DFT results

HfO2 (P42/nmc) by GGA-PBE -> CBM effective mass 0.82 m_0
ScInO3 (R32) by GGA-PBE -> CBM effective mass 0.34 m_0
Ruddlesden–Popper Sr₃Ti₂O₇ (I4/mmm, #139), uniaxial [110] strain of -1.6% by LAK -> CBM effective mass 0.68 m_0
ordered ZnSn₀.₅Si₀.₅O₃ (P2₁/c, #14) by GGA-PBEsol -> CBM effective mass 0.24 m_0
NaBiS₂ (I4₁/amd, #141), +1% equibiaxial strain in (001) by r²SCAN -> CBM effective mass 0.16 m_0
AlGa3P4 (P-43m), +2.4% biaxial strain in the (001) plane, other dimensions held by r²SCAN -> CBM effective mass 0.32 m_0
KLaHfZrO₆ (F-43m, #216) by WC -> CBM effective mass 2.27 m_0
ordered Ge₁.₅Si₁.₅N₄ (Pm, #6), -0.75% equibiaxial strain in (001) by GGA-PBEsol -> CBM effective mass 0.37 m_0
BaPbZr2O6 (Pmm2) by GGA-PBEsol -> CBM effective mass 0.67 m_0
MoSe₂, two-dimensional crystal, εyy = +2.4%, other strain components zero, y in-plane and ⊥ shortest lattice vector by GFN1-xTB (tight binding) -> CBM effective mass 0.58 m_0
Mg₂Bi₂O₇ (C2/m, #12) by GGA-PBEsol -> CBM effective mass 0.19 m_0
Zr₄SiO₁₀ (R-3m, #166) by GGA-PBEsol -> CBM effective mass 2.20 m_0
ordered Sn₀.₅Si₀.₅C (P6₃mc, #186) by GGA-PBEsol -> CBM effective mass 0.31 m_0
LiZnN (P-43m) by DFT-LDA -> CBM effective mass 0.14 m_0
ordered Ga₀.₂Al₀.₈P (R3m, #160) by DFT-LDA -> CBM effective mass 0.32 m_0
Sc₃BN₄ (Pm, #6), under an applied pressure of 3 GPa by r²SCAN -> CBM effective mass 0.86 m_0